DFT results

P-6m2 TaN(10-11) on P-421m BaSe3(100), fit 4 was studied in r2SCAN+rVV10 (remark: this method failed a lab check: work of separation), where its ideal work of separation equals 3.41 J/m^2.
Mo(110) on Sn-ended Ti₂SnC(0001) was studied in r2SCAN+rVV10, where its ideal work of separation equals 3.48 J/m^2, its W_adh (upper limit 2 × metal surface energy) equals 3.48 J/m^2, its θc equals 88.1 deg and its interfacial separation equals 2.38 Å.
the LaRh(010) [Cmcm]/HoRh(110) [Pm3̄m] interface was studied in r2SCAN+rVV10, where its ideal work of separation equals 1.86 J/m^2, its shortest nearest-neighbor distance across the interface equals 2.86 Å and its ΔΦ (LaRh relative to HoRh) equals -0.897 eV.
the Nb₃Pt(111) [Pm3̄n]/AlNbO₄(001) [C2/m] interface was studied in r2SCAN+rVV10 (remark: this method failed a lab check: work of separation), where its ideal work of separation equals 1.46 J/m^2.